DFT results

Formula & Method & Remark & ΔG$_{ads}$ (harmonic approximation, 200 °C, 10 Pa) [eV] & ΔG$_{ads}$ (harmonic approximation, 300 °C, 10 Pa) [eV] & ΔG$_{ads}$ (harmonic approximation, 400 °C, 10 Pa) [eV] \\
\hline
Al(CH$_3$)I$_2$ on Al/Cu-terminated θ-CuAl$_2$(101) & rev-vdW-DF2 & this method missed its lab check on binding energies; some starts fell apart, so it may be short-lived & -0.33 & -0.06 & 0.21 \\
C$_2$H$_2$ adsorbed on the (131) surface of C54-phase TiSi$_2$ with mixed Si/Ti termination (lattice parameters a < b < c) & r²SCAN+rVV10//rev-vdW-DF2 & the same calculation in rev-vdW-DF2 missed its lab check on binding energies & -1.81 & -1.55 & -1.29 \\
Ni(CH2CHCH2)Cp adsorbed on Al-terminated NiAl(100) & optB88-vdW//rev-vdW-DF2 & the same calculation in rev-vdW-DF2 missed its lab check on binding energies & -2.46 & -2.16 & -1.87 \\
AlH$_2$Br on Al-terminated ZrAl$_3$(110) with the ZrAl₃-type (D0₂₃) structure & RPBE//rev-vdW-DF2 & the same calculation in rev-vdW-DF2 missed its lab check on binding energies & -0.40 & -0.14 & 0.13 \\
SiI3OCH3 adsorbed on Si-terminated HfSi(210) (axes b < c < a) & rev-vdW-DF2 & this method missed its lab check on binding energies; an adsorbate has partly split; some starts fell apart, so it may be short-lived & -1.36 & -1.09 & -0.84 \\
CH3N(CH3)CH2CHCH2 adsorbed on Ni/Si-terminated NiSi(010) (axes b < a < c) & RPBE//rev-vdW-DF2 & the same calculation in rev-vdW-DF2 missed its lab check on binding energies & 0.36 & 0.69 & 1.01 \\
SiH$_2$I$_2$/Mo$_5$Si$_3$(110) (Si-terminated) & RPBE//rev-vdW-DF2 & the same calculation in rev-vdW-DF2 missed its lab check on binding energies; some starts fell apart, so it may be short-lived & 0.84 & 1.11 & 1.38 \\
C$_2$H$_2$ on Ir(100) & r²SCAN+rVV10//rev-vdW-DF2 & the same calculation in rev-vdW-DF2 missed its lab check on binding energies & -2.76 & -2.50 & -2.24 \\
C$_2$H$_4$ adsorbed on RuAl(110) exposing both Al and Ru atoms & optB88-vdW//rev-vdW-DF2 & the same calculation in rev-vdW-DF2 missed its lab check on binding energies & -0.06 & 0.18 & 0.43 \\
Al(CH$_3$CH(CH$_2$)CH$_3$)3* on Al-terminated Ni$_2$Al$_3$(10$\bar{1}$1) & optB88-vdW//rev-vdW-DF2 & the same calculation in rev-vdW-DF2 missed its lab check on binding energies; some starts fell apart, so it may be short-lived & -0.12 & 0.18 & 0.47 \\